First-principles data

At the HSE06 level, tetragonal ZnCu₅Mg₄ (P4/mmm) shows a DOS within ~0.2 eV of E_F of 0.228 states/eV per atom.
At the PBEsol level, the (100) surface of Ti4NbGa3 (I4/mcm) (10.1 Å film) shows a DOS within ~0.2 eV of E_F of 1.114 states/eV per atom, an electron spin polarization in an energy window around E_F of 0.82 % and a maximum local spin moment of 0.408 μ_B.
At the rev-vdW-DF2 level, tetragonal In₂CuPd₃ (P4/mmm) shows a DOS within ~0.2 eV of E_F of 0.385 states/eV per atom.
At the AM05 level, the (1 0 0) face of tetragonal HfSc₂Ge₂ (P4/mbm) (14.2 Å film) shows a DOS within ~0.2 eV of E_F of 1.163 states/eV per atom.
At the AM05 level, tetragonal Zn₅Zr₄Ca (P4/mmm) shows a DOS within ~0.2 eV of E_F of 0.482 states/eV per atom.
According to HSE06, the (0 1 0) face of monoclinic Sc₆Te₂Se (C2/m) (5.7 Å film) has a DOS within ~0.2 eV of E_F of 0.600 states/eV per atom.
According to PBEsol, the (1 0 0) face of orthorhombic Rh₂Ti (Cmmm) (7.6 Å film) has a DOS within ~0.2 eV of E_F of 0.797 states/eV per atom.
At the vdW-DF2 level, a thin (110)-oriented layer of Al₂CoIr (about 10 Å thick, with Ge for the outermost Al) shows a DOS within ~0.2 eV of E_F of 0.395 states/eV per atom.
At the WC level, the (0 1 0) face of monoclinic GaAu₂Te₃ (Cc) (6.6 Å film) shows a DOS within ~0.2 eV of E_F of 0.539 states/eV per atom.
According to WC, the (1 0 0) face of monoclinic Ag₈Pd₃ (C2/m) (8.6 Å film) has a DOS within ~0.2 eV of E_F of 0.265 states/eV per atom.
According to HSE06, the (0 1 0) face of orthorhombic NbSi₂C₃ (Imm2) (9.7 Å film) has a DOS within ~0.2 eV of E_F of 0.170 states/eV per atom.
According to PBEsol, monoclinic Ga₃Pt₂Mg₄ (C2/m) has a DOS within ~0.2 eV of E_F of 0.252 states/eV per atom, a G_H of 40.39 GPa, a Young's modulus (Voigt–Reuss–Hill average) of 103.7 GPa, a VRH Poisson's ratio of 0.284, a polycrystalline longitudinal elastic wave velocity v_l of 4.288 km/s and a transverse acoustic velocity v_T in polycrystalline form of 2.354 km/s.
According to r2SCAN+D3(BJ), the (1 0 0) face of tetragonal Pt₄Si (P4/nmm) (5.9 Å film) (remark: doubtful) has a DOS within ~0.2 eV of E_F of 0.851 states/eV per atom.
At the vdW-DF3-opt2 level, the (1 1 0) face of cubic CoRhMgSi (F4̄3m) (4.1 Å film) shows a DOS within ~0.2 eV of E_F of 0.895 states/eV per atom.
At the BEEF-vdW level, a thin (010)-oriented layer of PdTi (about 11 Å thick (on the ordered crystal's own axes)) shows a DOS within ~0.2 eV of E_F of 1.417 states/eV per atom.
At the r2SCAN level, the (101̄0) face of hexagonal scandium monosulphide (ScS) (P6₃/mmc) (6.1 Å film) shows a DOS within ~0.2 eV of E_F of 0.503 states/eV per atom.
According to BEEF-vdW, the (1 1 0) face of tetragonal CrMoV₂ (P4/mmm) (8.4 Å film) has a DOS within ~0.2 eV of E_F of 1.057 states/eV per atom.
According to HSE06, the (110) surface of Ta5W4Cu (P4/mmm) (6.8 Å film) has a DOS within ~0.2 eV of E_F of 0.738 states/eV per atom.
According to vdW-DF3-opt2, trigonal Ti₄CP₂N (P3̄m1) has a DOS within ~0.2 eV of E_F of 0.463 states/eV per atom.
According to MS-PBEl, the (0 0 1) face of tetragonal Pd₄Ti₃ (I4/mmm) (10.2 Å film) has a DOS within ~0.2 eV of E_F of 1.042 states/eV per atom.
At the HSE06 level, the (1 0 0) face of tetragonal CuSr₂O₂ClI (I4mm) (9.9 Å film) shows a DOS within ~0.2 eV of E_F of 0.189 states/eV per atom.
At the LDA level, a sheet of Co2NiTe6 (P-31m) (2 layers) shows a DOS within ~0.2 eV of E_F of 0.465 states/eV per atom.
At the PBEsol level, the (0 0 1) face of monoclinic Ni₂HfTe₃ (C2/m) (21.3 Å film) shows a DOS within ~0.2 eV of E_F of 0.811 states/eV per atom.
At the SCAN+rVV10 level, the (010) surface of Ag5Cu4 (Fmm2) (5.9 Å film) shows a DOS within ~0.2 eV of E_F of 0.341 states/eV per atom.
At the r2SCAN level, alpha″-Fe₈N shows a DOS within ~0.2 eV of E_F of 0.407 states/eV per atom, an electron spin polarization in an energy window around E_F of -35.59 % and a maximum local spin moment of 3.003 μ_B. As measured, it has an ordered moment of 2.8 μB (α'', powder, for Fe, 298 K, average over Fe sites, approximate, neutron diffraction).
At the r2SCAN+D3(BJ) level, the (101̄1) face of hexagonal ZrBe₂ (P6/mmm) (9.2 Å film) shows a DOS within ~0.2 eV of E_F of 0.514 states/eV per atom.
According to r2SCAN, the (1 1 0) face of monoclinic Ir₂Ca₃B (C2/c) (12.2 Å film) has a DOS within ~0.2 eV of E_F of 0.383 states/eV per atom.
According to vdW-DF3-opt1, the (101̄0) face of hexagonal columbium (Nb) (P6₃/mmc) (14.1 Å film) has a DOS within ~0.2 eV of E_F of 1.107 states/eV per atom.
According to PBEsol, the (1 0 0) face of orthorhombic GeSiCSn (Pmm2) (12.6 Å film) has a DOS within ~0.2 eV of E_F of 0.140 states/eV per atom.
According to SOGGA, the (1 1 0) face of tetragonal CuPt₂W (P4/mmm) (3.9 Å film) has a DOS within ~0.2 eV of E_F of 0.853 states/eV per atom.
According to BEEF-vdW, the (1 0 1) face of tetragonal Sn₃AlCa₄ (I4/mcm) (13.3 Å film) has a DOS within ~0.2 eV of E_F of 0.314 states/eV per atom.
According to SG4, the (10-10) surface of Pt3SeTe5 (P31m) (6.0 Å film) has a DOS within ~0.2 eV of E_F of 0.664 states/eV per atom.